We ran HSE06 on F replacing O adjacent to F replacing O in rutile titania (charge 0, spin 1, about C2 symmetry, nucleus: Ti with 6 O at 1.91 to 2.00 Å, 3.56 Å from the atom with the most spin, mean of 2 alike) (remark: hardly checked against measurements for such a metal; much of the isotropic part may be the PAW potential's error; the orbital term is left out, and may be large) and found that its ⁴⁷Ti isotropic hyperfine coupling constant is -1.29 MHz.

We ran r2SCAN+rVV10//rev-vdW-DF2 on CH3C(CH2)NCCH3 adsorbed on Al/Cu-terminated θ-CuAl2 (101) slab (remark: the same calculation in rev-vdW-DF2 missed its lab check) and found that its formation energy referenced to gas-phase CH4, NH3 and H2 is 5.34 eV.

We ran r2SCAN+rVV10 on the reaction SiF4(g) → SiF3* + F* (dissociative adsorption) at two bonded surface atoms (bare Ge and bare Ge) on H-terminated Ge(110) except at the reaction site (1.36 nm² surface cell) (remark: this method missed its lab check on barriers; a higher saddle may lie on the way) and found that its forward reaction barrier from the adsorbed state is 0.78 eV, its energy of the transition state above the separated reactants is 0.55 eV, its reverse barrier height Eb,rev is 1.11 eV and its overall reaction barrier, maximum energy rise from any state to a subsequent state is 0.78 eV.

When oxygen interstitial close to the amorphous ZrO2/amorphous SiO2 interface (0.6 Å inside a-ZrO2 from interface 1, coordinated by 2 O (q = +2) or by 2 Si and 1 Zr (q = -2)) is calculated with HSE06 (remark: one site in one model; shallow levels aren't counted; includes a wider rearrangement of the stack; the defect moves or rebonds away from this site; its depth differs with its charge), the stable charge state at the VBM of amorphous ZrO2 is 2 e and the most stable charge state when EF lies at the CBM of a-ZrO2 is -2 e.

We ran LAK on r2SCAN geometries on I-doped ZnTe (F-43m, 2.8×10²⁰ cm⁻³, 1.56% of Te sites substituted) (non-SOC calculation, ordered array of charge-neutral dopants, undoped r2SCAN+rVV10 cell parameters) (remark: not checked against measurements; the sampled k-points may miss some valleys) and found that its electron Fermi energy referenced to the conduction band edge is 0.404 eV.

We ran PBEsol on the band of the Si-Cl stretch of Cl bonded to Si (one mode per cell) at the reacting site before the step Cl* + H* → HCl(g) (at neighbouring atoms of two dimers in one row (Si-Cl and Si-H)) on otherwise clean Si0.25Ge0.75(001)-2×1 (2.5 nm² cell) and found that its wave number (harmonic) is 490 cm-1.

We ran harmonic transition-state theory on rev-vdW-DF2 on the reaction Ti(CH3)Cp2* → TiCp2* + CH3* on Si/Ti-terminated Ti5Si3(0001) (remark: this method missed its lab check on barriers; the program warned about an electronic state) and found that its log10(k_rev/s⁻¹) at 300 °C, per site at unit coverages is 0.6.

We ran harmonic transition-state theory on rev-vdW-DF2 on the dissociation of adsorbed MoO2Cl2 into adsorbed MoOCl2 and O on CO-precovered Mo(321) (7.2 CO per nm²) (surface cell area 1.11 nm²) (remark: this method missed its lab check on clean surfaces' barriers; the layer rearranges into a higher form than its reference, and a lower one may exist; it may split as it lands; may be too fast, as any rise to the separated fragments isn't counted) and found that its lg(k_fwd/s⁻¹) at 200 °C is 8.2, its lg(k_fwd/s⁻¹) at 300 °C is 9.0 and its lg(k_fwd/s⁻¹) at 400 °C is 9.6.

We ran ωB97M-V/SMD//B3LYP-D4 on the aqueous oxidation of the Si-Sb bond of SiH2(OH)-SbH2 (a cluster model of antimony-doped silicon) by H2O2 with HCl (3 further explicit waters, etchant at 1 mol/L, its parts already together, multistep oxidation) (remark: this method missed its lab check) and found that its ΔG of the reactant complex vs. separated reactants (25 °C) is 20.1 kJ mol⁻¹, its activation free energy ΔG‡ from the isolated reactants to TS1 at 25 °C (H transfer with formation of the Si-O bond) is 67.9 kJ mol⁻¹, its Gibbs free energy of the intermediate (adduct) relative to the separated reactants at 25 °C is 46.1 kJ mol⁻¹ and its relative Gibbs energy of the post-reaction complex (25 °C, separated reactants as zero) is -450.0 kJ mol⁻¹.

When the reaction Ir(CH2CHCHCH2)(Cp)* + O* → Ir(cyclo[CCHCHCHCH])(CH2CHCHCH2)* + OH* on Ir(211) precovered with 7.7 O per nm² (surface cell area 1.82 nm²) is calculated with rev-vdW-DF2, the C-H separation at the saddle point for the dissociating bond is 1.29 Å, the r(H···O) of the newly forming bond in the transition structure is 1.31 Å, the ν‡ (magnitude of the imaginary frequency, fixed slab) is 1210 cm-1, the net adsorbate charge at the transition state from Bader analysis is -0.16 e and the zero-point vibrational energy correction to the forward reaction barrier is -0.16 eV.

We ran DD-PBE0 on HSE06 geometries on a N vacancy adjacent to Y replacing Al in wurtzite aluminum nitride (charge +2, spin 1/2, about Cs symmetry, nucleus: Y with 4 N at 2.14 to 2.83 Å, part of the defect, 3.16 Å from the atom with the most spin) (remark: the isotropic part lacks core polarization) and found that its ⁸⁹Y Fermi contact coupling a_iso is -94.4 MHz and its ⁸⁹Y dipolar hyperfine coupling constant T (A∥ = A_iso + 2T) is -12.5 MHz.

When V2AlC in P63/mmc (MAX-phase structure, in shear on (0001) along [1-100], other stresses relaxed) is calculated with r2SCAN, the lowest vibrational frequency of a small supercell strained 12.2% in shear (rigid translations removed, imaginary shown as negative) is -0.18 THz.

We ran HSE06 on S at a substitutional site adjacent to N at a substitutional site in diamond cubic silicon in #227 (most stable configuration of each charge state) and found that its lowest of the three principal elastic dipole components, charge +1, Fermi level pinned to the VBM (positive = lattice dilation) is -21.4 eV, its second-largest principal value of the elastic dipole tensor Pij at q = +1 with the Fermi level at the valence band edge (positive sign for expansion) is -21.4 eV and its largest eigenvalue of the defect force-dipole tensor at charge +1, with the Fermi level at the valence band edge (positive when the defect expands the lattice) is 4.4 eV.

We ran HSE06 ΔSCF on r2SCAN+rVV10 geometries on a C atom (in a molecule with no bond to the surface; bonded to 2 H and 2 C; one of 2 alike) of intact adsorbed BuPO3H2 on hydroxylated α-Al2O3(0001) surface with 15.3 bridging OH groups per nm² (areal coverage of 0.73 per square nanometer) (remark: its lab check passed, but had no case like this) and found that its EB(C 1s) (adsorbate-free surface E_vac = 0, calibrated to one experimental line) is 289.82 eV.

We ran LAK on r2SCAN geometries on an In atom (bonded to 6 O; 2.60 Å from the defect) at interstitial H (charge +1; as a hydroxyl; nearest metals In at 2.4 Å, In at 2.6 Å, Ga at 3.0 Å, In at 3.1 Å and In at 3.3 Å) in a-In–Ga–Zn–O with cation ratio In:Ga:Zn = 3:2:1 (remark: such values missed their lab check, which had only other elements; a learned potential made the glass) and found that its C_Q(¹¹⁵In) is -169 MHz.

We ran ωB97X-D3(BJ) on the gas-phase ligand exchange Ti(CH3)2Cp2 + BH3 → TiH(CH3)Cp2 + BH2CH3 and found that its d(Ti–H) of the new bond in the first product is 1.68 Å, its BO_Mayer(Ti–H) of the new bond in product 1 is 0.90, its charge on Ti in the first product from Hirshfeld population analysis is 0.29 e, its newly formed B–C bond distance in product 2 is 1.56 Å, its Mayer bond order of the new B-C bond in the second product is 1.16 and its Hirshfeld atomic charge of B in the second reaction product is 0.18 e.